When CaCuScSe$_{3}$ (calcium copper scandium selenide) (No. 11) is calculated with r²SCAN+SOC (remark: The undoped crystal's own electrons and holes change the coefficient by 10 μV/K or more up to 10¹⁸ per cm³ at 600 K and up to 10¹⁹ at 900 K, and the second set's often at heavier doping and lower temperature too. Those values, of which some even have their sign reversed, hang on the gap, and on giving electrons and holes the same relaxation time. r2SCAN usually makes a gap too narrow. HSE06 gives these bands a gap of 1.21 eV), the undoped Seebeck coefficient along the best-conducting direction at 300 K is 55 uV/K, the undoped Seebeck coefficient along the best-conducting direction at 600 K is 27 uV/K, the undoped Seebeck coefficient along the best-conducting direction at 900 K is 10 uV/K, the S (undoped, second-best conducting axis, 300 K) is -857 uV/K, the S (undoped, second-best conducting axis, 600 K) is -539 uV/K and the S (undoped, second-best conducting axis, 900 K) is -406 uV/K.
When Mg2Si2AsP3 (C2) is calculated with r²SCAN+SOC, the undoped Seebeck coefficient along the best-conducting direction at 900 K is -379 uV/K, the S (undoped, second-best conducting axis, 900 K) is -457 uV/K and the intrinsic S at T = 900 K along the principal axis with the smallest σ is -469 uV/K.
We ran r²SCAN+SOC on BiPdSbO$_{6}$ (No. 163) (remark: The undoped crystal's own electrons and holes change the coefficient by 10 μV/K or more up to 10¹⁸ per cm³ at 900 K, and the second set's often at heavier doping and lower temperature too. Those values hang on the gap, and on giving electrons and holes the same relaxation time. r2SCAN usually makes a gap too narrow. HSE06 gives these bands a gap of 2.10 eV) and found that its intrinsic thermopower at 900 K is -80 uV/K.
We ran r²SCAN+SOC on AuAlTe$_{2}$ (gold aluminum telluride) (No. 72) and found that its intrinsic thermopower at 600 K is -188 uV/K and its intrinsic thermopower at 900 K is -147 uV/K.